Simulation summary

Formula, Case, Functional, Remark, Result
Mo(110)-supported In2 cluster, "lowest form found, unreacted with the surface", r²SCAN+rVV10, this method missed its lab check, binding energy per atom against isolated adatoms (positive if bound) 0.13 eV; energy to detach one atom as an isolated adatom 0.26 eV; binding energy per atom against free atoms (positive if bound) 3.47 eV
elementary step Ir(CH2CHCH2)(CO)* + * → Ir(CH2CHCH2)* + CO* on Ir(111), -, harmonic transition-state theory on optB88-vdW//rev-vdW-DF2, the same calculation in rev-vdW-DF2 missed its lab check on barriers, "log10 of the forward rate constant in s⁻¹ (200 °C) 10.7; log10 of the forward rate constant in s⁻¹ (300 °C) 11.1; log10 of the forward rate constant in s⁻¹ (400 °C) 11.3; log10 of the backward rate constant in s⁻¹ (300 °C, per site at unit coverages) 8.9"
antipolar orthorhombic (Pbca) ZrO2 with Sr on 3.12% of the cation sites and compensating vacancies on 1.56% of the O sites, "clamped to the polar phase's (111) plane at -1% biaxial strain, in its own lowest orientation, one quasi-random Zr31SrO63 cell", LDA, not checked against measurements, energy relative to the polar Pca21 film -15.8 meV per formula unit
reaction Ni(iPr-dad)2(g) + 4 SiH2Cl2(g) → NiSi2(s) + 4 CH3C(CH2)NH2(g) + 2 SiCl2(g) + 2 C2H4(g) + 4 HCl(g), "iPr-dad: 1,4-diisopropyl-1,4-diazabutadiene", optB88-vdW//rev-vdW-DF2, "this method missed its lab check, putting depositions too far uphill", electronic reaction energy 7.06 eV; reaction free energy with each gas at 1 bar (200 °C) 1.34 eV; reaction free energy with each gas at 1 bar (300 °C) 0.18 eV; reaction free energy with each gas at 1 bar (400 °C) -0.96 eV
a-Ga-Zn-O (cation ratio Ga:Zn = 2:1), "Zn atom (neighbours O at 1.90, 1.95 and 2.04 Å; H at 1.79 Å; nearest metal Zn at 2.80 Å; 1.79 Å from the defect) at interstitial H (charge 0; as H on metal; nearest metals Zn at 1.7 Å, Zn at 1.8 Å, Zn at 2.1 Å, Ga at 3.3 Å and Ga at 3.5 Å)", r2SCAN, a learned potential made the glass; the isotropic part lacks core polarization; this form is never the stable one in HSE06, isotropic ⁶⁷Zn hyperfine coupling -21.7 MHz; principal ⁶⁷Zn hyperfine value (smallest in size) -11.3 MHz; principal ⁶⁷Zn hyperfine value (middle in size) -26.4 MHz; principal ⁶⁷Zn hyperfine value (largest in size) -27.5 MHz
AlF2(a) → AlF(a) + F(a) on NiAl(110)-Al/Ni, -, harmonic transition-state theory on RPBE//rev-vdW-DF2, -, "log10 of the forward rate constant in s⁻¹ (200 °C) 5.2; log10 of the forward rate constant in s⁻¹ (300 °C) 6.6; log10 of the forward rate constant in s⁻¹ (400 °C) 7.6; log10 of the backward rate constant in s⁻¹ (300 °C, per site at unit coverages) 12.1"
dissociation of SiI2CH3* into SiICH3* and I* on Si-terminated hexagonal MoSi2(10-11), -, RPBE//rev-vdW-DF2, the surface itself rearranges, activation barrier from the adsorbed reactant 0.13 eV
reaction Ru(C6H6)(chd)* → Ru(cyclo[CH2CHCHCHCHCH])(C6H6)* + H* on Ru(0001) precovered with 7.5 O per nm², "1.59 nm² cell, chd: 1,3-cyclohexadiene", harmonic transition-state theory on rev-vdW-DF2, "this method missed its lab check on clean surfaces' barriers; may be too fast, as any rise to the separated fragments isn't counted", log10 of the forward rate constant in s⁻¹ (200 °C) 0.8; log10 of the forward rate constant in s⁻¹ (300 °C) 2.9; log10 of the forward rate constant in s⁻¹ (400 °C) 4.4
hexagonal gallium nitride, "V_{Ga}-F_{i} pair, in its lowest form at each charge", HSE06, not checked against measurements, transition level above the valence band top at a hydrostatic volume change of -1.5% (-1/-2) 2.016 eV; transition level above the valence band top at a hydrostatic volume change of +1.5% (-1/-2) 1.981 eV; transition level above the valence band top at -2% biaxial strain in the (001) plane (-1/-2) 2.038 eV; transition level above the valence band top at +2% biaxial strain in the (001) plane (-1/-2) 1.799 eV; transition level above the valence band top at -1% strain under uniaxial stress along [100] in the most favourable orientation (-1/-2) 1.969 eV; transition level above the valence band top at +1% strain under uniaxial stress along [100] in the most favourable orientation (-1/-2) 1.968 eV
bare (110) face of tungsten, "reaction C2H5O* → C2H4 + OH* at a full inhibitor layer of ethanol (bound by EtOH → C2H5O* + ½ H2; 6.7 per nm²), 1.48 nm² cell", optB88-vdW//r²SCAN+rVV10, r2SCAN+rVV10 missed its lab check on layers' densities and losses, activation barrier 0.97 eV; largest barrier from a minimum on the path itself 1.77 eV; reaction energy (to the adsorbed products) 0.55 eV; reaction energy (to the separated products) 0.83 eV; desorption energy of the gaseous product 0.28 eV
amorphous HfO2 surface with OH at an areal density of 6.7 nm⁻², "adsorbed product of the step O-H* + MoO2Cl2 → O-MoO2Cl* + HCl, coverage 0.84 per nm²", r²SCAN on r²SCAN+rVV10 geometries, "one small patch, and a learned potential made the glass; the product may have lower forms", shift of the vacuum level by the adsorbate (relative to the adsorbate-free surface) 1.04 eV
reaction HfI* + H* → Hf* + HI* on Si-terminated HfSi(210) (axes b < c < a), -, harmonic transition-state theory on optB88-vdW//rev-vdW-DF2, "the same calculation in rev-vdW-DF2 missed its lab check on barriers; only an estimate, as no saddle converged", "log10 of the forward rate constant in s⁻¹ (200 °C, per site at unit coverages) -15.1; log10 of the forward rate constant in s⁻¹ (300 °C, per site at unit coverages) -10.1; log10 of the forward rate constant in s⁻¹ (400 °C, per site at unit coverages) -6.6; log10 of the backward rate constant in s⁻¹ (300 °C, per site at unit coverages) 9.4"
non-crystalline In–Ga–Zn oxide with [In]:[Ga]:[Zn] = 3:1:2, "O atom (bonded to 2 In and 1 Zn; 3.48 Å from the defect) at an O vacancy (charge 0; the missing O was bonded to 1 In and 3 Zn; nearest metals In at 1.7 Å, Zn at 2.0 Å, Zn at 2.3 Å, Zn at 2.5 Å and Zn at 3.4 Å)", r2SCAN, not checked against measurements; a learned potential made the glass; it may ionize in a larger cell; with the core hole its sign may differ, initial-state O 1s binding-energy shift (relative to its element's mean in the defect-free film) 0.11 eV; initial-state O 1s binding-energy shift (relative to the same atom without the defect) 0.00 eV
InGaZnO4 quenched into the amorphous state at 270 K ps⁻¹, "In atom (bonded to 6 O; 3.68 Å from the defect) at an O vacancy holding one H (charge -1; as H on metal; the missing O was bonded to 1 In, 1 Ga and 2 Zn; nearest metals Zn at 1.7 Å, Zn at 1.8 Å, Ga at 1.8 Å, In at 2.6 Å and Zn at 3.3 Å)", r2SCAN, "such values missed their lab check, which had only other elements; a learned potential made the glass; it may ionize in a larger cell; metals trap two of the electrons, and in HSE06 such forms are almost never as stable as charge +1", quadrupole coupling C_Q of ¹¹⁵In -124 MHz; field-gradient asymmetry η 0.71
wurtzite GaN with Yb on 4.17% of the cation sites, "stress-free, one quasi-random Ga46Yb2N48 cell, single domain", PBEsol, not checked against measurements, "piezoelectric constant e33 0.84 C/m²; piezoelectric constant e31 -0.44 C/m²; piezoelectric constant e15 -0.30 C/m²; piezoelectric constant e31,f of a clamped film -0.68 C/m²"
Cl-covered Si(001)-2×1, "band of the Ge-Si stretch of Si bonded to three Cl and Ge (mixed with the skeletal bend at Si bonded to three Cl and Ge; symmetric Si-Cl stretch of Cl bonded to Si; one mode per cell) at the reacting site after the step SiCl2(g) + Cl* → SiCl3* (at a surface Ge atom next to Si), 2.4 nm² cell", rev-vdW-DF2, the product may have lower forms, harmonic wavenumber 310 cm-1